Crystal & Space group & Case & Method & Remark & Result \\
\hline
YbNi2P2 & I4/mmm & (100) slab, 7.7-Å-thick slab & r2SCAN+rVV10 & - & density of states N(E) averaged over approximately EF ± 0.2 eV 1.067 states/eV per atom \\
Cs2KMoF6 & Fm-3m & neutral F vacancy, 30-atom cell, from the pure elements & N12 & doubtful: it includes the strain energy of another functional's geometry & E_form 6.15 eV \\
Sr2Pd3CuSb4 & P-4m2 & - & hybrid DFT (HSE06) & - & density of states N(E) averaged over approximately EF ± 0.4 eV 0.329 states/eV per atom \\
CoIn2Te4 & C2 & - & PBEsol+DMFT & - & maximum long-time d-shell magnetic moment in the paramagnetic phase 1.766 Bohr magnetons; maximum equal-time d-shell moment 1.964 Bohr magnetons \\
SrMgAg2In2 & P-3m1 & (11-20) surface, 9.4 Å film & PET-OMat-S (machine-learned potential) & - & surface energy γ 0.63 J m-2 \\
PbSnSe2 & R-3m & (11-20) slab, 4.3-Å-thick slab & DFT (LDA) & - & IP 4.87 eV \\
WSi2O6 & C2/c & - & B1WC & - & calculated largest energy gap near the Fermi level 1.869 eV; calculated energy separation between the highest filled and lowest empty states 1.287 eV \\
Sb6STe8 & Cm & point defect V_{Te}^{×} (site 1 of 5), 30 atoms per supercell & r2SCAN+D3(BJ) & - & mean radial displacement of the defect's first coordination shell (positive outward) -0.249 Å; largest displacement magnitude among host-lattice atoms 0.447 Å \\